formula	space group	case	experimental value	functional	remark	result
L12 Ni3Fe	Pm-3m	+2.4% biaxial strain in the (001) plane, other dimensions held	unstrained Fe0.25Ni0.75 (Pm-3m): saturation moment per atom 1.22 μB (single crystal, 300 K, atomically ordered, volume magnetization)	r2SCAN meta-GGA	-	magnetic moment 1.34 μB per atom
Ba4BiTaO8	Cmmm	-	-	DFT (PBEsol)	-	electron effective mass 0.56 electron masses
Sr2MgCu	Cmmm	-	-	DFT-LDA	-	density of states within about 0.4 eV of the Fermi level 0.829 states/eV per atom
RbMnSe2	I-4m2	-	-	DFT (PBEsol)	-	density of states within about 0.2 eV of the Fermi level 0.451 states/eV per atom; mean Fermi velocity 3.197 10⁵ m/s; spin polarisation near the Fermi level 99.98 %; largest spin moment on one atom 3.651 μB
SrNi2Sb2	P-3m1	-	-	DFT (PBEsol)	-	bulk modulus 82 GPa
CaSr2As2	P-3m1	-	-	WC	-	computed smallest direct gap 0.585 eV
SrCdZnSi2	I-4m2	-	-	DFT (PBEsol)	-	resistivity times mean free path, ρλ (along c) 36.66 10⁻¹⁶ Ω m²
SnO2 (stannic oxide)	Ama2	-	SnO2 (phase not stated): band gap 3.6 eV (bulk, approximate)	mBJ	-	computed band gap 4.61 eV
MoPtNi2	I4/mmm	-	-	HISS	-	density of states within about 0.2 eV of the Fermi level 0.449 states/eV per atom; mean Fermi velocity 5.863 10⁵ m/s
LiBaAgVSe4	I-4	-	-	HSE06 hybrid DFT	-	largest spin moment on one atom 1.098 μB
LuY2N3	Imm2	-	-	AM05	-	hole mass (harmonic mean over directions) 1.511 m_e
TeO2 (tellurium dioxide)	Fdd2	-	TeO2 (α, P41212): optical gap 3.75 eV	SOGGA	-	computed band gap 3.32 eV
AlSiP	P3m1	-3% uniaxial strain along [0001]	-	DFT (PBEsol)	-	energy relative to the unstrained cell 9.178 meV/atom; uniaxial stress, positive in tension -4.759 GPa
LiTl	Pm-3m	-	-	PET-OMAD-S (machine-learned potential)	-	shear modulus (Hill average) 16.32 GPa; Young's modulus (Hill average) 41.80 GPa; elastic constant C11 44.15 GPa; elastic constant C12 25.54 GPa; elastic constant C44 23.77 GPa; Poisson's ratio (Hill average) 0.281
Ni7Ge	Fm-3m	-	-	HSE06 hybrid DFT	doubtful	lowest optical phonon at the zone centre (negative if imaginary) 139.9 cm⁻¹
ScRhNiIn	F-43m	-	-	r2SCAN meta-GGA	-	density of states within about 0.2 eV of the Fermi level 0.745 states/eV per atom; mean Fermi velocity 4.170 10⁵ m/s